DFT results

formula & symmetry & method & reflectivity at 450 nm [%] & reflectivity at 550 nm [%] & reflectivity at 633 nm [%] & reflectivity at 650 nm [%] \\
\hline
Sc3Pd2Ag & No. 123 & r²SCAN & 23 & 39 & 56 & 59 \\
La5Sn & C2/m & r²SCAN & 61 & 66 & 66 & 66 \\
AgOs2O2Br6 & No. 8 & r²SCAN+rVV10 & 30 & 33 & 32 & 32 \\
Ba2AgAu4Zn3 & No. 115 & r²SCAN & 69 & 64 & 62 & 61 \\
BaGa2Sn3 & P6/mmm & r²SCAN & 74 & 77 & 78 & 78 \\
CrFe4Pd & No. 216 & r²SCAN & 60 & 54 & 57 & 58 \\
SrNi6Zn6 & Immm & r²SCAN & 50 & 59 & 64 & 65 \\
CoTeS & No. 156 & r²SCAN+rVV10 & 47 & 54 & 49 & 48 \\